At the r2SCAN+rVV10 level, BaMgSnSe<sub>4</sub> (space group I-4) shows a net magnetic moment μ of 0.0 Bohr magnetons per atom.
According to HSE06+D3, Ga(NH<sub>2</sub>)F<sub>2</sub> (space group Amm2) has a net magnetic moment μ of 0.0 Bohr magnetons per atom.
According to r2SCAN+rVV10, lithium zinc phosphide (space group P6<sub>3</sub>mc) has a net magnetic moment μ of 0.0 Bohr magnetons per atom.
According to r²SCAN, Sr<sub>2</sub>ScTaO<sub>6</sub> (space group I4/m) has a net magnetic moment μ of 0.0 Bohr magnetons per atom.
According to r2SCAN+D4, ScAl<sub>2</sub>Se<sub>3</sub>Br<sub>2</sub> (space group P-3m1) has a net magnetic moment μ of 0.0 Bohr magnetons per atom.
At the rev-vdW-DF2 level, LiSc(CN<sub>2</sub>)<sub>2</sub> (space group C2/m) shows a net magnetic moment μ of 0.0 Bohr magnetons per atom.
According to r²SCAN, Nb<sub>8</sub>S (space group Amm2) has a net magnetic moment μ of 0.0 Bohr magnetons per atom.
At the r2SCAN+rVV10 level, Cs2ZrI2Cl4 (space group I4/mmm) shows a net magnetic moment μ of 0.0 Bohr magnetons per atom.
At the HSE level, SrGa<sub>2</sub>GeO<sub>6</sub> (space group C2/m) shows a net magnetic moment μ of 0.0 Bohr magnetons per atom.
According to GGA-PBE, CoRuAl2 (space group Fm-3m) has a net magnetic moment μ of 0.0 Bohr magnetons per atom.
At the r²SCAN level, Li<sub>2</sub>Ca<sub>2</sub>(CO<sub>3</sub>)<sub>3</sub> (space group R32) shows a net magnetic moment μ of 0.0 Bohr magnetons per atom.
At the r2SCAN+rVV10 level, LaAcCrS4 (space group I4mm) shows a net magnetic moment μ of 0.0 Bohr magnetons per atom.
At the r2SCAN+rVV10 level, La<sub>2</sub>SiBr<sub>2</sub> (space group C2/m) shows a net magnetic moment μ of 0.0 Bohr magnetons per atom.
According to r²SCAN, Cu<sub>2</sub>ScInO<sub>4</sub> (space group R-3m) has a net magnetic moment μ of 0.0 Bohr magnetons per atom.
According to r2SCAN+D4, Zr<sub>2</sub>BCl<sub>2</sub> (space group P-3m1) has a net magnetic moment μ of 0.0 Bohr magnetons per atom.
At the r2SCANh level, K<sub>4</sub>Ti<sub>3</sub>S<sub>14</sub> (space group C2/c) shows a net magnetic moment μ of 0.0 Bohr magnetons per atom.
According to HSE, K2ZrAs2O6 (space group R-3m) has a net magnetic moment μ of 0.0 Bohr magnetons per atom.
At the r²SCAN level, ScNi<sub>2</sub>Si<sub>3</sub> (space group I4/mmm) (remark: the magnetic order is undecided) shows a net magnetic moment μ of 0.1 Bohr magnetons per atom.
According to r²SCAN, LaNiSiH (space group P3m1) has a net magnetic moment μ of 0.0 Bohr magnetons per atom.
According to r2SCAN+rVV10, Rb<sub>2</sub>KScCl<sub>6</sub> (space group Fm-3m) has a net magnetic moment μ of 0.0 Bohr magnetons per atom.
At the r2SCAN+rVV10 level, Pb<sub>2</sub>OBr<sub>2</sub> (space group Ibam) shows a net magnetic moment μ of 0.0 Bohr magnetons per atom.
At the r²SCAN level, PbNbSe<sub>2</sub> (space group P6<sub>3</sub>/mmc) shows a net magnetic moment μ of 0.0 Bohr magnetons per atom.
At the r2SCAN+rVV10 level, Ca<sub>2</sub>PtZnGe<sub>2</sub> (space group P-6m2) (remark: the magnetic order is undecided) shows a net magnetic moment μ of 0.0 Bohr magnetons per atom.
At the r²SCAN level, Tl3(SeO3)(OH) (space group R3m) shows a net magnetic moment μ of 0.0 Bohr magnetons per atom.
According to r²SCAN, LiBeB<sub>2</sub>N<sub>3</sub> (space group Cm) has a net magnetic moment μ of 0.0 Bohr magnetons per atom.
According to r²SCAN, MnFe<sub>2</sub>As (space group P4/mmm) has a net magnetic moment μ of 2.2 Bohr magnetons per atom.
According to r²SCAN, K<sub>2</sub>OSeCl<sub>4</sub> (space group P4mm) has a net magnetic moment μ of 0.0 Bohr magnetons per atom.
At the r²SCAN level, orthorhombic SrNbO<sub>3</sub> shows a net magnetic moment μ of 0.0 Bohr magnetons per atom.
According to r2SCAN+rVV10, PbHSCl (space group C2/m) has a net magnetic moment μ of 0.0 Bohr magnetons per atom.
According to r²SCAN, K2CdCl2F2 (space group I4/mmm) has a net magnetic moment μ of 0.0 Bohr magnetons per atom.
At the r2SCAN+D4 level, W<sub>2</sub>MoS<sub>6</sub> (space group Cm) shows a net magnetic moment μ of 0.0 Bohr magnetons per atom.
At the r²SCAN level, NaPd<sub>3</sub>H<sub>2</sub> (space group I4/mmm) shows a net magnetic moment μ of 0.0 Bohr magnetons per atom.